Computed values

Task: estimate the DFT-HSE06 result for oxygen vacancy near the a-HfO2/a-InGa3Zn2O8 interface (4.4 Å into the amorphous HfO2 from interface 1, at a site bonded to 3 Hf) (remark: one site in one model; one charge is only metastable; this method missed its lab check; includes rebonding).
Answer: vertical charge transition level above the VBM of amorphous InGa3Zn2O8 (charge 0 → +1) 3.36 eV, energy gained by relaxing the defect in charge state +1 from the geometry of charge state 0 1.15 eV and configuration coordinate displacement ΔQ for the +1/0 transition 20.5 amu^½ Å